Simulation summary

Q: What does PBEsol ΔSCF on r²SCAN+rVV10 geometries give for a surface O atom (bonded to H and Si, and to Al of the adsorbate; donating an H bond to O; 0.1 Å below the adsorbate-free surface's top heavy atom) beside intact adsorbed AlCl3 on OH-terminated amorphous SiO$_{2}$ (4.1 OH nm⁻²) (areal coverage of 0.69 per square nanometer) (remark: its lab check passed, but had no case like this; one small patch, and a learned potential made the glass; the surface is metastable, as it has a lower form)?
A: The core-level O 1s binding energy (from the vacuum level of the adsorbate-free surface, calibrated to one measured line) is 539.38 eV and the core-level O 1s binding-energy shift (relative to the substrate's own line) is 1.22 eV.